Computed values

When the point defect Mo_W in 2H-WS2 (polytype 2H, measured unit-cell dimensions, charge q = 0) is calculated with DFT (r2SCAN), the avg. Bader charge (6 S sites, 2.4 Å from defect center) is -0.66 e, the avg. Bader charge (6 W sites, 3.2 Å from defect center) is 1.36 e and the avg. Bader charge (3 S sites, 4.0 Å from defect center) is -0.68 e.
When the gas-phase dissociative ionization e⁻ + Rh(C5Me5) → Rh⁺ + C5Me5 + 2 e⁻ is calculated with r²SCAN-D4//ωB97X-D3(BJ) (remark: not checked against measurements; an atom's spin-orbit lowering may be too small), the thermochemical threshold Eth(0 K) is 10.61 eV.
When outward migration of oxygen at Ir(111) (O adlayer at 5.2 at./nm² (3 at./cell), only the most weakly held atom starting below the surface, from its energetically preferred site within a depth of 2.15 Å to its preferred surface site) is calculated with BEEF-vdW + harmonic transition-state theory on rescaled rev-vdW-DF2 geometries and vibrations (remark: not checked against measurements; rough, as the saddle is mainly a motion of other atoms), the base-10 logarithm of the rate constant in s⁻¹ at 200 °C is 10.9, the base-10 logarithm of the rate constant in s⁻¹ at 300 °C is 11.3 and the base-10 logarithm of the rate constant in s⁻¹ at 400 °C is 11.6.
We ran DFT (r2SCAN) on the point defect B_i in diamond cubic Si (global-minimum configuration found for each charge state) and found that its relaxation volume ΔV_rel of the +1 charge state, Fermi energy at the valence band edge is -3.6 Å^3, its trace of the relaxation volume tensor for q = +1, EF at the CBM is -6.4 Å^3, its dΔE_f/dε for (001) in-plane biaxial strain (positive in tension), q = +1, εF = 0 at the VBM is 27 meV/%, its strain sensitivity of the defect formation energy under [110] uniaxial tensile stress, signed minimum over orientations (q = +1, Fermi level at VBM) is 4 meV/% and its maximum strain derivative of the defect formation energy over orientations, uniaxial tension along [110], charge state +1, Fermi level at the VBM is 22 meV/%.
When the reaction [S]* + Zr(NMe2)4 → NMe2* + [S]Zr(NMe2)3* (Zr(NMe2)4 = tetrakis(dimethylamido)zirconium) at a full inhibitor layer of butanethiol (bound by BuSH → C4H9* + S* + ½ H2; 2.7 per nm²) on clean (110) surface of tungsten (simulation cell cross-section 1.48 nm²) is calculated with optB88-vdW//r²SCAN+rVV10 (remark: not checked against measurements), the energy of the adsorbed products relative to the separated reactants is -0.59 eV and the reaction energy from the separated reactants to the separated products is 3.75 eV.
When the point defect N_i in GeSi3 in P-4m2 (ordered alloy) is calculated with DFT (r2SCAN), the d_min(N–Si), q = +1 is 1.72 angstrom, the d_min(N–Si), q = 0 is 1.74 angstrom and the d_min(N–Si), q = -1 is 1.64 angstrom.
We ran r²SCAN+rVV10 on free-standing 1T-HfS2 monolayer with Hf at the S site (remark: such values missed their lab check) and found that its charge-state transition level (2+/+) referenced to the VBM is 0.82 eV, its charge-state transition level (2+/+) under the CBM is 0.81 eV, its Fermi-level position of the +2/+1 charge-state transition, with the vacuum level as zero is -5.89 eV, its charge-state transition level (+/0) referenced to the VBM is 1.24 eV, its charge-state transition level (+/0) under the CBM is 0.38 eV and its Fermi-level position of the +1/0 charge-state transition, with the vacuum level as zero is -5.46 eV.
We ran RPBE//r²SCAN+rVV10 on the reaction AlBr2* + F* + SiBr4(g) → AlBr3* + SiFBr3(g) at a top Al atom (originally bonded to 5 F) on amorphous AlF3 (a-AlF3) (1.39 nm^2 surface supercell) (remark: not checked against measurements; a state may be metastable; one site of one small amorphous model) and found that its ligand-uptake reaction energy is 0.81 eV.
When an As dangling bond, one As, one Ga and one In backbond, near the Al2O3/In0.5Ga0.5As(001) interface with As-terminated In0.5Ga0.5As (1.3 Å into the In0.5Ga0.5As from interface 1, the upper As-terminated (001) face of In0.5Ga0.5As against Al2O3, total charge 0, reaction: As• + H2 → As-H + H) is calculated with r²SCAN+rVV10 (remark: one path at one site in one model; the released atom ends up bonded, not free; the reactants have a lower arrangement; not checked against measurements), the forward activation energy is 0.98 eV.
We ran DFT (r2SCAN) on O interstitial in an amorphous In-Ga mixed oxide (In:Ga = 1:2 by moles of metal) (site hosting a peroxide anion at net defect charge 0, cation–O distances 1.95 Å (Ga) and 2.20 Å (In) for one atom, 2.02 Å (Ga) and 2.17 Å (In) for the other) (remark: a learned potential made the glass; not checked against measurements, and a related check on crystals missed; the RPA puts such levels lower in energy; one site in one model) and found that its charge-state transition level (0/2-) under the CBM is 0.85 eV.
We ran DFT (r2SCAN) on the point defect Rh_Si in beta-Si3N4 (total magnetic moment 3 μB for q = -2 and 2 μB for q = -3, metastable configuration at q = -3) (remark: a lower electronic state was found; one charge is never the lowest (negative U); such values missed their lab check) and found that its E(q = -2, Req of q = -3) − E(q = -2, Req of q = -2) is 1.65 eV and its E(q = -3, Req of q = -2) − E(q = -3, Req of q = -3) is 0.75 eV.
We ran ωB97M-V//ωB97X-D3(BJ) on the gas-phase DI channel e⁻ + GeF2Cl2 → 2e⁻ + GeF2Cl⁺ + Cl (remark: not checked against measurements) and found that its thermochemical threshold Eth(0 K) is 13.31 eV.
We ran LAK on r²SCAN geometries on Si (Fd-3m) with In on 3.12% of the Si sites (1.5×10²¹ cm⁻³) (periodic array of neutral dopants, at the undoped r2SCAN lattice, no spin-orbit coupling) (remark: not checked against measurements) and found that its host-core-aligned shift of the valence band maximum (VBM) with doping is 0.338 eV, its spectral weight PKm(k) of the valence band edge state is 80 %, its fraction of the valence band edge state on indium is 12 %, its shift of the conduction band minimum on doping, referenced to the host atomic cores is 0.107 eV, its conduction-band-edge spectral weight after doping is 96 % and its fraction of the conduction band edge state on indium is 3.4 %.
When the gas-phase reaction BCl3(PMe3) → BCl3 + PMe3 is calculated with PBE0-D3(BJ), the B-P bond length to the leaving ligand in the reactant is 1.958 angstrom, the total Mayer-Wiberg bond order to the leaving ligand is 0.86, the relaxed force constant of the cleaved bond, before cleavage is 202 N/m, the atoms-in-molecules (AIM) charge on the leaving ligand in the reactant is 0.33 e and the electronic dissociation energy to unrelaxed fragments is 281 kJ/mol.
When the point defect Sn_Al in Al7BN8 in Cm (ordered-alloy cell, site 4b, N coordination number 4, mean interatomic distance to these N atoms 1.90 Å) is calculated with hybrid DFT (HSE06), the d_min(Sn–N), q = +1 is 2.00 angstrom, the off-center displacement of Sn (charge state +1) is 0.03 angstrom, the d_min(Sn–N), q = 0 is 2.05 angstrom, the off-center displacement of Sn (charge state 0) is 0.19 angstrom, the d_min(Sn–N), q = -1 is 2.10 angstrom and the off-center displacement of Sn (charge state -1) is 0.31 angstrom.
We ran ωB97X-D3(BJ) on gaseous BCl(NEt2)⁺ (singlet, cation of: chloro(diethylamido)boron) and found that its ZPE correction is 3.967 eV.
We ran r²SCAN+rVV10 on the reaction SiH3* → SiH3(g) (desorption of a radical) at a surface C atom at a step's edge on otherwise H-covered 4H-SiC(0001) with bilayer steps (a neighbouring C bears H, 2.62 nm² cell) and found that its length of the C-Si bond before it breaks is 1.91 Å.
When AlI on Mo(110) is calculated with optB88-vdW//rev-vdW-DF2 (remark: the same calculation in rev-vdW-DF2 missed its lab check), the adsorption energy E_ads (negative = bound) is -3.08 eV and the formation energy with Al(s), HI(g) and H2(g) as reference states is -2.76 eV.
We ran one-shot HSE06 on r²SCAN+rVV10 orbitals and geometries on a free-standing (011) slab of polar orthorhombic (Pca21) HfO2 with 8 cation layers (polar axis along c, 3 NH3 adsorbed on each surface per 37 Å² cell) (remark: not checked against measurements) and found that its ΔE_bulk of the parent phase relative to the m-phase (P21/c) is 71.9 meV per cation.
When the V_Zn-Al_Zn complex in InGaZnO4 in P2/m (Ga and Zn ordered in rows, charge -1, atom: O with 3 In at 2.09 to 2.10 Å, 2.0 Å from the defect) is calculated with PBEsol ΔSCF on r²SCAN geometries (remark: such values missed their lab check), the O 1s binding energy shift with respect to the corresponding site in the pristine bulk is -1.11 eV and the O 1s core-level shift with respect to the site-averaged pristine bulk value is -1.35 eV.
When the Li–Tl pair (neutral atoms, isolated) (lowest state found, E_int/Vnn, with Vnn the nuclear repulsion energy) is calculated with scalar-relativistic r²SCAN (remark: not checked against measurements; lacks spin-orbit coupling, which matters here), the screening function at an interatomic distance of 1.3 Å is 0.00459, the screening function at an interatomic distance of 1.4 Å is 0.00338, the screening function at an interatomic distance of 1.5 Å is 0.00248, the screening function at an interatomic distance of 1.6 Å is 0.00179, the screening function at an interatomic distance of 1.8 Å is 0.000875 and the screening function at an interatomic distance of 2 Å is 0.000284.
We ran DFT (r2SCAN) on an O atom (bonded to 1 In, 1 Ga and 2 Zn; 2.54 Å from the defect) at an O vacancy holding one H (charge +1; as H on metal; the missing O was bonded to 1 In and 3 Zn; nearest metals Zn at 2.0 Å, Zn at 2.1 Å, Zn at 2.4 Å, In at 2.5 Å and In at 3.0 Å) in amorphous 3:1:1 indium-gallium-zinc oxide (remark: such values missed their lab check; a learned potential made the glass) and found that its ¹⁷O QCC (C_Q) is -3.00 MHz and its EFG asymmetry parameter η is 0.81.
We ran optB88-vdW on SiMe2Cl2 adsorbed on bare C54-TiSi2(001) (non-dissociative adsorption, θ = 0.64 nm⁻²) (remark: not checked against measurements; the thin slab distorts; the surface is metastable, as it has a lower form; at best metastable, as a reacted form is lower in r2SCAN+rVV10) and found that its adsorption energy (negative if bound) is -0.95 eV.
We ran HSE06 on r²SCAN geometries on an H atom (neighbours In at 1.79 Å (which has 3 O), In at 2.06 Å (5 O); nearest O at 2.51 and 2.77 Å) at an O vacancy holding one H (charge +1; as H on metal; the missing O was bonded to 3 In; nearest metals In at 1.8 Å, In at 2.2 Å, In at 2.3 Å, In at 3.2 Å and In at 3.6 Å) in amorphous 10:1:1 indium-gallium-zinc oxide (remark: such values missed their lab check, which had only other elements; a learned potential made the glass) and found that its C_Q(²H) is 0.065 MHz and its EFG asymmetry parameter η is 0.33.